r2SCAN run on Sn-substituted cubic SrTiO₃ (Pm-3m) ([Sn] = 1.0×10²¹ cm⁻³, 6.25% of Ti sites), periodic array of neutral dopants, at the undoped r2SCAN lattice, site symmetry m-3m (remark: not checked against measurements; forms that distort the whole host were lower) finished: mean nearest-neighbour distance of tin = 2.012 Å, off-site displacement of the tin atom = 0.00 Å, average bond length of the replaced host atom before doping = 1.953 Å